ZnSbI in Cmcm, neutral Zn interstitial, 30-atom cell / HSE06+D3(BJ) / theoretical widest band gap in the vicinity of the Fermi level: 1.148 eV / theoretical highest occupied to lowest unoccupied eigenvalue gap: 1.148 eV
Hf<sub>4</sub>SSe<sub>6</sub>Te in P3m1, trigonal, iodine replacing selenium (I<sub>Se</sub>) (site 6 of 6), 1/24 substitution / r²SCAN+D3(BJ) / lattice parameter a: 3.760 Å / unit cell dimension c: 25.21 Å / mean dopant–neighbour distance over the 3 closest atoms: 2.953 Å / ΔV<sub>atom</sub>/V<sub>atom</sub>: 0.846 %
Sc2NbZn in P4/mmm, neutral Sc-on-Nb antisite, 32-atom cell, from the pure elements / HSE06 (remark: doubtful: it includes the strain energy of another functional's geometry) / defect formation energy: -0.24 eV
ScRh<sub>4</sub> in C2/m, monoclinic, lutetium replacing scandium (Lu<sub>Sc</sub>), 1/6 substitution / mBEEF (remark: doubtful: it includes the strain energy of another functional's geometry) / substitution energy E<sub>sub</sub>: 0.45 eV
Cu2ZnGaTe4 in I-42m, Fe substituting for Zn, 1 in 4 / r²SCAN+rVV10 / D(E) averaged from about 0.4 eV below to about 0.4 eV above E<sub>F</sub>: 0.410 states/eV per atom / spin polarization P close to the Fermi level: 5.62 % / M<sub>tot</sub> per cell: 3.688 μB / maximum spin magnetic moment on a single atom: 3.485 μB
(001)-oriented YNi<sub>4</sub>Sb<sub>2</sub> surface in P4<sub>2</sub>/mnm, tetragonal, 10.0 Å thick / HSE06 (remark: doubtful: it includes the strain energy of another functional's geometry) / surface formation energy: 1.45 J/m²
CsNa<sub>2</sub>As in Pmmn, orthorhombic, lithium replacing sodium (Li<sub>Na</sub>), 1/16 substitution / HSE06 / theoretical widest band gap in the vicinity of the Fermi level: 0.733 eV / theoretical highest occupied to lowest unoccupied eigenvalue gap: 0.733 eV
CsVCl6 in F-43m, (110) surface, 10.6 Å film / r2SCAN / surface formation energy: 0.06 J/m²
Y<sub>3</sub>Rh<sub>2</sub>Sn, (101)-cut slab, around 10 Å in thickness, indices relative to the ordered structure's axes, outermost Rh exchanged for Co / HSE06 / WF: 3.04 eV
half-Heusler TmPtSb / r2SCAN / D(E) averaged from about 0.4 eV below to about 0.4 eV above E<sub>F</sub>: 1.644 states/eV per atom / spin polarization P close to the Fermi level: -84.78 % / maximum spin magnetic moment on a single atom: 1.713 μB
(0001)-oriented FeCuO<sub>3</sub> surface in R-3, rhombohedral, 13.6 Å thick / r2SCAN (remark: not the ground state) / average nearest-neighbour interatomic distance: 1.861 Å / z<sub>max</sub> − z<sub>min</sub> of the slab's atomic positions: 12.10 Å / shortest interatomic distance: 1.824 Å
phi-AgIn<sub>2</sub>, sodium replacing indium (Na<sub>In</sub>), 1/16 substitution / MS0 / D(E) averaged from about 0.4 eV below to about 0.4 eV above E<sub>F</sub>: 0.375 states/eV per atom
CoTeS, ultrathin sheet / r2SCAN / lattice parameter a: 3.364 Å / thickness d from the bottommost to the topmost atom: 2.799 Å
ordered Sc<sub>0.5</sub>In<sub>0.5</sub>N in C2/c, monoclinic, neutral scandium antisite on the indium site (Sc<sub>In</sub>), 32-atom host supercell, chemical potentials taken from the elemental phases / HSE06 (remark: doubtful: it includes the strain energy of another functional's geometry) / defect formation energy: -4.75 eV
Ba<sub>3</sub>ScZr<sub>2</sub>O<sub>9</sub> in P-3m1, trigonal, strontium replacing barium (Sr<sub>Ba</sub>) (site 2 of 2), 1/6 substitution / HISS / D(E) averaged from about 0.4 eV below to about 0.4 eV above E<sub>F</sub>: 0.450 states/eV per atom
(11-20)-oriented Cs<sub>2</sub>Y<sub>2</sub>S<sub>3</sub>Te surface in P3m1, trigonal, 10.3 Å thick / PBEsol / surface formation energy: 0.50 J/m²
Sn<sub>5</sub>Ge<sub>4</sub>Si<sub>3</sub> in Pm, monoclinic / HSE06 / theoretical highest occupied to lowest unoccupied eigenvalue gap: 0.154 eV
TlOCl, Br substituting for Cl in a sheet, 1 in 8 / HSEsol (remark: doubtful) / EA: 6.11 eV
(010)-oriented MgCdSSe surface in Pmc2<sub>1</sub>, orthorhombic, 21.5 Å thick / PBEsol+D3 / ionization potential (IP): 6.02 eV
La<sub>2</sub>CuAl<sub>6</sub>Si<sub>4</sub> in R-3m, rhombohedral / r2SCAN / lattice parameter a: 4.167 Å / unit cell dimension c: 52.70 Å
CaZrTeO6 in P312, N substituting for O, 1 in 18 / HSE06 / theoretical widest band gap in the vicinity of the Fermi level: 2.993 eV / theoretical highest occupied to lowest unoccupied eigenvalue gap: 2.993 eV / M<sub>tot</sub> per cell: 1 μB / maximum spin magnetic moment on a single atom: 0.722 μB
half-Heusler ErPdBi / PBEsol / magnetic moment: 0.90 μB/atom
Pt8PdAl2 in C2/m, (100) surface, 13.3 Å film / optB88-vdW (remark: doubtful: it includes the strain energy of another functional's geometry) / surface formation energy: 2.07 J/m²
SnPtS<sub>3</sub>Te in P3m1, trigonal, neutral tellurium-site vacancy (V<sub>Te</sub>), periodic cell with 24 atoms / LDA (VWN) / D(E) averaged from about 0.4 eV below to about 0.4 eV above E<sub>F</sub>: 0.327 states/eV per atom